DFT results

Task: estimate the r2SCAN meta-GGA result for orthorhombic TcTiHf (Cmcm).
Answer: density 10.33 g/cm³, cohesive energy 6.19 eV/atom and states at Fermi level 0.734 per eV per atom

Q: What does r2SCAN meta-GGA give for La2Ti2O7 (Cmc21)?
A: The density is 5.78 g/cm³ and the cohesive energy is 7.01 eV/atom.
In experiments on La2Ti2O7 (monoclinic layered perovskite, P21), the density is 5.78 g/cm³ (theoretical density from unit cell).